Simulation summary

r²SCAN gives a (2 1 1) slab of tetragonal MgAl2SnN4 (magnesium aluminum tin nitride) (#114) (remark: may be polar) a specific surface energy of 2.53 J/m².

r²SCAN predicts that a triclinic HfPb5Si4O15(0 0 1) slab (#1) (remark: may be polar) has a specific surface energy of 0.48 J/m².

r²SCAN predicts that a rhombohedral ordered MoSe1.5S0.5(01-18) slab (#160) (remark: may be polar) has a specific surface energy of 0.66 J/m².

r²SCAN predicts that a (1 0 0) slab of monoclinic ZnGa5TiN7 (zinc gallium titanium nitride) (#8) has a specific surface energy of 1.65 J/m².

r²SCAN predicts that a (10-12) slab of trigonal Ta7N9 (tantalum nitride) (#150) has a specific surface energy of 2.17 J/m².

r²SCAN predicts that a (0001) slab of hexagonal HoCuIn intermetallic (#189) has a specific surface energy of 1.38 J/m².

r2SCAN+rVV10 gives a (1 0 2) slab of orthorhombic Ba2CdTe3 (barium cadmium telluride) (#62) a specific surface energy of 0.56 J/m².

r²SCAN gives the (001) surface of HfW2B3 (Cmcm) a specific surface energy of 3.18 J/m².

r²SCAN gives a (10-14) slab of rhombohedral Fe3CoAlSi3 (iron cobalt aluminum silicide) (#146) a specific surface energy of 2.26 J/m².

r²SCAN gives the (26-1) surface of Na8Th3ZrTe12 (C2) a specific surface energy of 0.33 J/m².

r²SCAN predicts that a (0 0 1) slab of monoclinic Ba6Pt5Te16 (barium platinum telluride) (#12) has a specific surface energy of 0.07 J/m².

r²SCAN predicts that a tetragonal Zn24Se6S17(1 0 1) slab (#119) (remark: may be polar) has a specific surface energy of 0.50 J/m².